TaMo₂O₆ in P4₂/mnm, tetragonal was studied in HSE06 with spin-orbit coupling where it matters, at 300 K (remark: without spin-orbit coupling), where its conduction-band DOS effective mass from HSE06 equals 0.96 m₀.
CdGeO3 in C2/c was studied in DFT-r2SCAN, where its ε_∞ (r2SCAN) equals 3.72.
KAg₃Al₂ in Cmcm, orthorhombic was studied in DFT-r2SCAN, where its λ⟨ω²⟩ (r2SCAN) equals 104 meV² and its r2SCAN logarithmically averaged phonon energy ħω_log equals 14.8 meV.
Within r²SCAN+rVV10, the Rh₂Sn(210) surface in Pnma, orthorhombic is found to have a specific surface energy of 1.80 J/m².
Within DFT-HSE06, Y₂Ti₃O₉ in Pnma, orthorhombic is found to have a calculated VBM–CBM gap of 3.93 eV.
Within DFT-HSE06, SrPt₃O₆ in Cmmm, orthorhombic is found to have a calculated minimum direct band gap of 0.98 eV.
Experiment gives LaFeO3 (Pnma) a Young's modulus of 213 GPa (ceramic). orthorhombic LaFeO₃ in Pnma, orthorhombic was studied in DFT-r2SCAN, where its elastic shear modulus equals 81 GPa and its Young's modulus equals 211 GPa.
Cr₂O₃(PO₄) in P2₁, monoclinic was studied in r²SCAN+U, where its volumetric mass density equals 3.02 g/cm³ and its E_compound − E_competing phases equals 32 meV/atom.
3R-CaGe₂ was studied in Meep, on r²SCAN, where its extinction ratio of the wire grid at 365 nm equals 34.1 dB and its wire-grid transmittance T at λ = 365 nm equals 66 %.
Cs2GeF6 in Fm-3m (temperature: 300, mass of: Cs, mass: 300.0) was studied in Boltzmann equation in r²SCAN, with Cs's mass set to 300, where its average frequency-normalised phonon broadening at 300 K from Boltzmann transport in r2SCAN with a modified mass for one element equals 18.7 %.
Within DFT-r2SCAN, Mg₂GeO₄ in Pnma, orthorhombic is found to have a heat of formation of -2.55 eV per atom.
Within DFT-r2SCAN, the FeCo₄Ni₄(301) surface in I4/mmm, tetragonal is found to have a work function of 4.94 eV.
Within Boltzmann equation in r²SCAN+rVV10, BaMg₂P₂ in P3̄m1, trigonal is found to have a r2SCAN BTE coherent share of κ_lat at 300 K of 1.20 %, a κ_L,max/κ_L,min at 300 K (r2SCAN, BTE) of 1.32, a lowest principal lattice thermal conductivity at 300 K from the phonon Boltzmann equation with r2SCAN force constants of 5.65 W/m·K, a mean ratio of phonon line width to phonon frequency at 300 K (DFT-BTE, r2SCAN) of 1.15 % and an orientation-averaged phonon thermal conductivity at 300 K from r²SCAN Boltzmann transport calculations of 6.85 W/m·K.
Sc5P2S4 in C2/m was studied in DFT-r2SCAN, where its volumetric mass density equals 3.18 g/cm³, its E_compound − E_competing phases equals 63 meV/atom, its cohesive energy E_c equals 5.49 eV per atom and its density of states at the Fermi energy equals 0.21 per eV per atom.
Sr5Ta4O15 in P-3m1 was studied in DFT-r2SCAN, where its B_0 equals 137 GPa.
the Pd₁₃Te₂(113) surface in P1̄, triclinic was studied in DFT-r2SCAN, where its work function equals 4.99 eV.
Within DFT-r2SCAN, BaMg₄Tl₂ in P4₂/mnm, tetragonal is found to have a volumetric mass density of 5.52 g/cm³, an E_compound − E_competing phases of 26 meV/atom, a cohesive energy E_c of 2.09 eV per atom and a density of states at the Fermi energy of 0.60 per eV per atom.
Within r²SCAN+rVV10, BeHCl in C2/m, monoclinic is found to have a net magnetic moment μ of 0.00 μB/atom.
Within AMSET without the carriers' screening of phonons (r²SCAN's bands fitted to HSE06's, with spin-orbit coupling), Ag2MgGeTe4 in I-4 (temperature: 600, bands: hse06, carriers: electrons, doping: 19) is found to have an electron POP scattering rate at 600 K (undoped crystal) of 45.3 per ps and a S (AMSET, n_e = 10¹⁹ cm⁻³, T = 600 K) of -317 μV/K.
the NaCaBi(202̄1) surface in P6̄2m, hexagonal was studied in DFT-r2SCAN, where its specific surface energy equals 0.55 J/m².
pyrite-type MgSe₂ in Pa3̄, cubic was studied in DFT-r2SCAN, where its heat of formation equals -0.99 eV per atom.
When Cs2Te (Pnma) is measured, the band gap is 3.3 eV. Cs₂Te in Pnma, orthorhombic was studied in DFT-HSE06, where its calculated minimum direct band gap equals 2.71 eV.
Ba₂Zn₃Al in P6̄m2, hexagonal was studied in DFT-r2SCAN, where its heat of formation equals -0.19 eV per atom.
Lu₂TiO₅ in Ama2, orthorhombic was studied in DFT-r2SCAN, where its elastic shear modulus equals 55 GPa and its Young's modulus equals 147 GPa.
Within DFT-r2SCAN, the TaMo₃(010) surface in Immm, orthorhombic is found to have a work function of 4.57 eV.
SrGa₁₂O₁₉ in P6₃mc, hexagonal was studied in DFT-HSE06, where its calculated VBM–CBM gap equals 3.98 eV.
Within DFT-r2SCAN, Ti₅Si in R32, rhombohedral is found to have a volumetric mass density of 4.58 g/cm³, an E_compound − E_competing phases of 53 meV/atom, a cohesive energy E_c of 4.99 eV per atom and a density of states at the Fermi energy of 0.73 per eV per atom.
Hf₂AlN MAX phase was studied in DFT-r2SCAN, where its elastic shear modulus equals 120 GPa and its Young's modulus equals 290 GPa.
Within DFT-r2SCAN, the wurtzite-derived Zn₂SbN₃(100) surface is found to have a specific surface energy of 1.21 J/m².
Within DFT-r2SCAN, HfTe₂ in P3̄m1, trigonal is found to have an RMS Fermi velocity v_F,rms of 4.41 10⁵ m/s, an intraband plasma frequency for a-axis polarisation of 2.10 eV, a plasma frequency ω_p along b of 2.10 eV, an ω_p (E ∥ c) of 0.91 eV and an in-plane ⟨ω_p⟩ (r2SCAN) of 2.10 eV.
Mg₂Al₂Se₅ in P3̄m1, trigonal was studied in a model fitted to full electron-phonon transport (PBEsol, on bands fitted to HSE06's, with spin-orbit coupling), where its highest direction-averaged hole power factor (PF), modeled by a fit to full matrix elements equals 2.1 μW/(cm K²).
Within an optimally tuned hybrid (PBE-based), La₃SnS₆ in Cm, monoclinic is found to have an optimally tuned short-range exact-exchange fraction of 30.0 % and a spread of the Wannier function used for tuning of 2.70 Å².